DFT results

## InBi<sub>2</sub>Te (space group P-1)
PET-OMat-S (machine-learned potential) results
enthalpy of formation: -0.10 eV/atom

## VSeBr (space group P2<sub>1</sub>/m)
rVV10 results
net magnetic moment μ: 0.67 μB per atom

## Zr<sub>4</sub>Si<sub>2</sub>CN (space group P-3m1)
HSE06 results
bulk modulus B<sub>0</sub>: 172 GPa

## WPd<sub>2</sub> (space group Immm), +1% equibiaxial strain in (001)
r2SCAN+D3(BJ) results
V/N: 14.8 Å³/atom

## LaLuCu<sub>2</sub>O<sub>2</sub>Se<sub>2</sub> (space group P4mm), +2% equibiaxial strain in (100)
r2SCAN results
unit-cell edge length c: 8.949 Å
ρ: 7.508 g/cm^3
mean NN distance: 2.377 Å
minimum first-shell distance around Lu: 2.194 Å
distance from lutetium to the furthest atom in its first coordination sphere: 2.236 Å
lattice strain perpendicular to the (100) planes: -1.160 %

## ZrNiCuSi2 (space group I-4m2), -2.4% uniaxial strain along [100]
LDA results
N(E) within ~0.2 eV of E<sub>F</sub>: 0.287 states/eV per atom
strain energy: 4.959 meV per atom
σ (uniaxial, tension positive): -4.874 GPa

## Sc<sub>2</sub>GaAl<sub>2</sub>N<sub>5</sub> (space group R-3m)
r2SCAN0 results
calculated smallest direct gap: 3.739 eV

## BaHfIrAl (space group F-43m)
SCAN results
V/N: 19.9 Å³/atom

## Zr<sub>2</sub>SiGeO<sub>8</sub> (space group I-4m2), -1% equibiaxial strain in (110)
PBEsol results
remark: without LO-TO splitting
highest phonon wavenumber at q = 0 (without LO–TO splitting): 971 cm-1

## InAlWO6 (space group P-31c, No. 163), (0001) biaxial strain, ε = +3%
r2SCAN+D3(BJ)-ATM results
static relative permittivity: 26.0

## PbSnSTe (space group P2/m)
r2SCAN results
maximum zone-centre vibrational frequency of the computational cell: 181.2 cm-1

## LaYCu<sub>2</sub>O<sub>2</sub>Te<sub>2</sub> (space group P4mm)
MACE-MPA-0 (machine-learned potential) results
enthalpy of formation: -1.92 eV/atom

## RbMgBi (space group P4/nmm), -0.75% equibiaxial strain in (110)
B1WC results
V/N: 34.5 Å³/atom

## WPt<sub>2</sub>Ni (space group I4/mmm)
SOGGA11 results
V/N: 14.4 Å³/atom

## InAlN2 (space group Pmm2)
PET-OMAD-S (machine-learned potential) results
Debye temperature derived from elastic moduli: 513.5 K

## Hf<sub>2</sub>Pt<sub>2</sub>TlSb (space group I-42d)
mTASK results
remark: doubtful
electron effective mass m*: 0.70 mₑ

## PbSc<sub>2</sub>RuO<sub>6</sub> (space group R3)
LDA results
net magnetic moment μ: 0.20 μB per atom

## SiSe<sub>2</sub> (space group Ibam)
HISS results
calculated smallest direct gap: 3.057 eV

## CdIn<sub>2</sub>GeN<sub>4</sub> (space group I-42m)
WC results
remark: doubtful: the gap is so narrow that the bands may be crossed or inverted
calculated energy gap: 0.08 eV

## LuBiO4 (space group C2/c)
HSE06 results
V/N: 12.7 Å³/atom

## MnCo<sub>5</sub>Ni<sub>2</sub> (space group I4/mmm), keeping the MnCo<sub>5</sub>Pt<sub>2</sub> lattice
PBEsol results
remark: without LO-TO splitting
highest phonon wavenumber at q = 0 (without LO–TO splitting): 248 cm-1

## PbHfO<sub>3</sub> (space group R-3)
PBEsol results
remark: doubtful
unit-cell edge length c: 18.78 Å

## KMg<sub>4</sub>Sb<sub>3</sub> (space group R-3m)
r2SCAN results
V/N: 30.5 Å³/atom

## AgCdI3 (space group C2/m)
HSE06+D3(BJ) results
calculated energy gap: 2.68 eV